Simulation summary

Calculations on a bilayer of HfSSe (S-Hf-Se from the bottom) on ZrS2 in AbC BaC stacking (registry given bottom first, anions in caps, strained to a shared lattice constant a) with r2SCAN+rVV10 (remark: not checked against measurements) yield a VB edge position at Γ relative to E_vac on the upper side of -6.149 eV, a share of the VBM partial charge density in layer 1 from the bottom of 0.00 %, a share of the VBM partial charge density in layer 2 from the bottom of 100 %, a CB edge position (M point) vs. top vacuum level of -5.332 eV, a layer 1 character of the conduction-band minimum (bottom layer = 1) of 99 % and a layer 2 character of the conduction-band minimum (bottom layer = 1) of 1 %.

With r2SCAN+rVV10, we obtain for a bilayer of GaSe-type In2SeTe (Te-In-In-Se from the bottom) on GaSe-type In2SeTe (Se-In-In-Te from the bottom) in AbbA CbbC stacking (sites lettered from the bottom, anions in capitals) (remark: not checked against measurements) an E_VBM relative to the top-surface vacuum level, at k = Γ + 0.19(K − Γ) of -5.761 eV, a share of the VBM partial charge density in layer 1 from the bottom of 50 %, a share of the VBM partial charge density in layer 2 from the bottom of 50 %, a conduction band edge at Γ with respect to the vacuum level above the slab of -4.472 eV, a layer 1 character of the conduction-band minimum (bottom layer = 1) of 50 % and a layer 2 character of the conduction-band minimum (bottom layer = 1) of 50 %.